Calculated properties

Formula	Space group	System	Functional	Remark	Result
monoclinic HfVSe2Te2	Pm	-	PBE+D3(BJ)	-	enthalpy of formation -0.75 eV atom⁻¹
tetragonal Sn3Si4Ge7	I-4m2	neutral germanium vacancy (site 1 of 4), 28-atom cell	DFT (PBE)	-	average displacement of first-nearest-neighbor atoms away from the defect site -0.141 Å; max. displacement of host atoms 1.168 Å
rock-salt zirconium nitride	Fm-3m	phosphorus at the nitrogen position, 1 in 16	PET-OMat-S (machine-learned potential)	-	ΔE_sub 2.93 eV
monoclinic GeSi2	Cm	arsenic at the germanium position (site 4 of 4), 1 in 12	DFT (PBEsol)	doubtful: it includes the strain energy of another functional's geometry	ΔE_sub 0.45 eV